Calculated properties

| compound | symmetry | system | method | result |
|---|---|---|---|---|
| RbLaTa2O7 | P312 | without spin polarization | hybrid DFT (HSE06) | ΔE_f -2.90 eV/atom |
| Pb2La2O7 | Fd-3m | start: r²SCAN | GW (G0W0 from r2SCAN) | calculated band gap 2.31 eV |
| ThCr2Si2-type BaRu2As2 | - | - | r2SCAN+rVV10 | compression modulus 89 GPa |
| ZrTiC2 | Fd-3m | - | DFT (r2SCAN) | calculated density 5.83 g cm⁻³; ΔE vs. competing phases 65 meV/atom; atomisation energy per atom 7.33 eV/atom; N(E_F) 0.13 per eV per atom |
| Sr3CaN2I2 | Cm | - | DFT (r2SCAN) | calculated band gap 2.37 eV |
| LaLu2Pt2 | P3m1 | - | DFT-PBEsol | ΔE_f -0.94 eV/atom |
| Ta3WMoC4 | R3m | - | DFT (r2SCAN) | magnetic moment per atom 0.00 μB/atom |
| ZrCoSi | P4/nmm | - | DFT (r2SCAN) | ΔE_f -0.80 eV/atom |